First-principles data

compound, system, method, remark, result
defect complex of an oxygen vacancy and an added hydrogen atom near the a-SiO2/a-InGaZnO4 heterointerface (model 2), at a depth of 1.8 Å in amorphous SiO2 from interface 2, hybrid DFT (HSE06), one site in one model; the passivant doesn't stay bonded at the defect; its depth differs with its charge; not checked against measurements, "ΔE_pass relative to H2 molecules, EF at mid-gap of a-InGaZnO4 (negative = exothermic) -1.21 eV"
O dangling bond (backed by one Si) with added H near the interface of SiO2 on the polar faces of 4H-SiC, "3.3 Å into a-SiO2 from interface 1, SiO2/4H-SiC(0001) (Si face)", DFT (r2SCAN), one site in one model; a lower structure may be missing; the same calculation in HSE06 missed its lab check, "ΔEr for passivation at EF = (Ec + Ev)/2 of 4H-SiC (atoms exchanged with H2 molecules, negative = exothermic) -2.47 eV"